First-principles data

NaSO2Br(010) in P2_1/m, monoclinic (8.2 Å film) was studied in GGA-PBEsol, where its average nearest-neighbor distance equals 1.896 Å, its slab thickness between the outermost nuclei equals 7.977 Å and its minimum nearest-neighbour distance equals 1.470 Å.

the calcium nickel germanide Ca2Ni2Ge in C2/c, monoclinic was studied in HSE (remark: doubtful: it includes the strain energy of another functional's geometry), where its ΔEf equals -0.4 eV atom⁻¹.

Within MS-B86bl, a (100) thin film of Zr-Pt-Cu compound Zr4PtCu (about 10 Å thick, with Hf for the outermost Zr) is found to have a density of states within about 0.2 eV of the Fermi energy of 1.057 states/eV per atom.

Within HSE, a neutral vacant Pd site in Mg-Pd-Ga compound MgPdGa in P-6m2, hexagonal (36-atom cell, from the pure elements) (remark: doubtful: it includes the strain energy of another functional's geometry) is found to have a defect formation energy of 2.4 eV.

The (100) surface of Pt-Ni-Zn compound Pt2NiZn in I4/mmm, tetragonal (3.9 Å film) was studied in WC, where its magnetic moment equals 0.2 μB per atom.

Within r²SCAN, a Sb atom occupying an As lattice site (site 2 of 3) in strontium manganese copper arsenide Sr2MnCu3As4 in P-4m2, tetragonal (1 in 16) (remark: not the ground state) is found to have a density of states within about 0.4 eV of the Fermi energy of 0.194 states/eV per atom, a spin polarisation in the vicinity of the Fermi level of 7.89 %, a net μ_spin per cell of 19.59 μ_B and a largest local magnetic moment (spin contribution) of 4.264 μ_B.

Within HSE, the (001) surface of manganese cobalt silicide Mn5Co6Si in Immm, orthorhombic (5.9 Å film) is found to have a calculated bandgap of 0.0 eV.

An atomically thin sheet of CuAsSe2 in Pnma, orthorhombic (1 layer) was studied in TASK, where its electron affinity (EA) equals 4.2 eV.